{"formula": "tetragonal Ni₅GaP", "sg": "P4/mmm, #123", "case": "ε_biax = +0.8% in the (100) plane", "xc": "LDA", "volume [Å³/atom]": 11}